Calculated properties

The Sn$_{Ti}$ defect in TiSi in Pnma was studied in r2SCAN (remark: not checked against measurements), where its heat of solution of tin (references: bulk Sn and bulk Ti) equals 4.91 eV.